rhombohedral Bi4 Fe1 Mn3 O12 (R3) by PBE+U -> total magnetic moment per atom 0.35 Bohr magnetons per atom
LaCrAsS (P4/nmm) by HSE03 -> total magnetic moment per atom 0.00 Bohr magnetons per atom
monoclinic Na2 O7 Ti2 V1 (P2_1/m) by PBE+U -> total magnetic moment per atom 0.08 Bohr magnetons per atom
rhombohedral Al9 Co3 Sc1 (R32) by PBE -> total magnetic moment per atom 0.00 Bohr magnetons per atom
trigonal Na14 Ni2 O9 (P-3) by PBE+U -> total magnetic moment per atom 0.16 Bohr magnetons per atom
monoclinic Mo2 S7 Se1 V2 (Pm), -1% uniaxial strain along [001] by LDA -> total magnetic moment per atom 0.00 Bohr magnetons per atom
Ni3Fe (R-3m), +1% biaxial strain in the (0001) plane by PBE -> total magnetic moment per atom 1.09 Bohr magnetons per atom [measured: unstrained Fe0.25Ni0.75 (Pm-3m): saturation moment per atom = 1.22 μB (single crystal, 300 K, atomically ordered, volume magnetization)]
rutile vanadium dioxide (P4_2/mnm), +1.6% biaxial strain in the (001) plane by PBEsol -> total magnetic moment per atom 0.32 Bohr magnetons per atom
monoclinic Na2 Ni1 O10 V3 (Pm) by PBE+U -> total magnetic moment per atom 0.19 Bohr magnetons per atom
Co4FePt3 (I4/mmm), +1% biaxial strain in the (001) plane by PBE -> total magnetic moment per atom 1.39 Bohr magnetons per atom
layered Li2MnO3 (C2/m), +1.6% uniaxial strain along [010] by PBE+U -> total magnetic moment per atom 0.00 Bohr magnetons per atom
MnFeAlAs (P21) by LDA -> total magnetic moment per atom 0.72 Bohr magnetons per atom
SbVSe4 (P-6m2) by optB88-vdW -> total magnetic moment per atom 0.15 Bohr magnetons per atom
Cs3Ni2F7 (I4/mmm) by r2SCAN -> total magnetic moment per atom 0.00 Bohr magnetons per atom
hexagonal Mo2 Re1 S8 V1 (P-6m2), -2% biaxial strain in the (0001) plane by PBE+D3(BJ) -> total magnetic moment per atom 0.04 Bohr magnetons per atom
tetragonal Co1 Ni1 Sn1 Zn1 (P4mm), +2.4% biaxial strain in the (001) plane by PBEsol -> total magnetic moment per atom 0.15 Bohr magnetons per atom